Computed values

crystal, symmetry, theory, result
Cs2AmCl8, #12, r2SCAN+rVV10, effective electron mass at 17° to the a* axis 8.8 mₑ
KGa2Cl7, #33, r2SCAN+rVV10, me*[001] 0.59 mₑ; electron effective mass along b 0.63 mₑ; electron effective mass along a 0.71 mₑ
Zr3Pd2Zn, P4mm, r2SCAN, width of the hyperbolic frequency range 0.00 eV; interband ε2 averaged over 800–2500 nm 47
Y4MgAg2Au, #166, r2SCAN, "colour parameter L* 74; CIELAB a* 1; yellowness (b*) 4; CIE 1976 a,b chroma 4"
Ca3LaSi8, #115, r2SCAN, ε2^inter(0.5 eV) 47; ε2^inter(0.75 eV) 45; ε2^inter(1 eV) 36; ε2^inter(1.25 eV) 25; ε2^inter(1.5 eV) 21; ε2^inter(2 eV) 14
TiRuCl6, #157, r2SCAN + spin-orbit coupling, r2SCAN Eg w/ SOC 1.09 eV
BaSrCrAmO6, #15, HSE06, calculated direct band gap 1.85 eV
Cs4In3PuBr12, #229, r2SCAN+rVV10, magnetic moment 0.25 Bohr magnetons per atom
Y2Fe3Al, P63/mmc, r2SCAN, N(EF) 0.66 per eV per atom
Gd6TeO12, #148, r2SCAN, average electron effective mass 0.90 mₑ
AgBi3O6, #10, r2SCAN shifted to the HSE06 gap, refractive index extrapolated to infinite wavelength 2.64; high-frequency relative permittivity 6.97; refractive index n (λ = 589 nm) 2.62; birefringence Δn at long wavelengths 0.331; optical birefringence at 589 nm 0.660; absorption threshold for vertical transitions at α = 1 μm⁻¹ 1.66 eV
C3H9HgI3S, P21/c, r2SCAN+rVV10, E_form -0.23 eV/atom